B3LYP-D4/C-PCM gives the first intermediate in the aqueous cleavage of the Zn-O bond of Zn(OH)(H2O)2-OSn(OH)3 (a cluster model of an oxide of In, Ga, Zn or Sn, such as IGZO or ITO) by H2O2 (keeping its O-O bond) (3 further explicit waters, etchant at 1 mol/L, a path on which the metal first binds the new group; at this point: with the bond whole and a new group other than water on the metal) a Zn-O distance (bond to the leaving group) of 2.023 Å.